Calculated properties

r²SCAN gives orthorhombic Gd7Ni2Te2 (Imm2) (remark: the magnetic order is undecided) a magnetic moment of 5.00 μB/atom.
r2SCAN+rVV10 gives orthorhombic LiSn2Te3 (Immm) a magnetic moment of 0.00 μB/atom.
r2SCAN+U predicts that Y2Cr2O7 (I41/a) has a magnetic moment of 0.36 μB/atom.
r²SCAN gives monoclinic Sc2Ti3Si4 (P21/c) a magnetic moment of 0.00 μB/atom.
r2SCANh gives Ag2HgGeTe3S (Cm) a magnetic moment of 0.00 μB/atom.
r²SCAN gives trigonal Dy2Rh12As7 (P-3) (remark: 4f moments left out) a magnetic moment of 0.00 μB/atom.
r2SCAN+rVV10 predicts that benjaminite (Ag3Bi7S12) has a magnetic moment of 0.00 μB/atom.
r2SCAN+rVV10 gives tetragonal ordered Mg0.5Hg0.5Te (P-4m2) a magnetic moment of 0.00 μB/atom.